Simulation summary

Crystal, System, Theory, "E_HOMO (slab, before reaction, vs. vacuum) [eV]", Lowest unoccupied level of the slab relative to the vacuum level before reaction [eV], "Δμz per cell (surface with adsorbed products − initial surface, z pointing out of the surface) [e Å]"
"hydroxylated β-Ga2O3(010), with 5.8 terminal OH and 5.8 bridging OH per nm²", "etch step HBr(g) → Br (on 1 Ga) + H (on 1 OH) (HBr splitting its H-Br bond, starting over Ga and O), 1.37 nm² cell", r²SCAN+rVV10, -6.92, -3.52, -0.13